the chlorine–oxygen-vacancy complex in the vicinity of the Si(001)–HfO<sub>2</sub> interface (d = 0.3 Å from interface 1 (upper Si(001)/a-HfO<sub>2</sub> interface) into amorphous HfO<sub>2</sub>) was studied in DFT (r2SCAN) (remark: one site in one model; shallow levels aren't counted; the defect moves or rebonds away from this site; includes a wider rearrangement of the stack), where its stable charge state throughout the Si band gap equals 1 e. Within r2SCAN+rVV10//rev-vdW-DF2, CH<sub>2</sub>CH<sub>2</sub>OH adsorbed on the (111) face of iridium with an existing adlayer of 1.9 EtCp/nm² (supercell area of 1.61 nm²) (remark: the same calculation in rev-vdW-DF2 missed its lab check on clean surfaces) is found to have a formation energy relative to CH<sub>4</sub>(g), H<sub>2</sub>O(g) and H<sub>2</sub>(g) of 1.37 eV.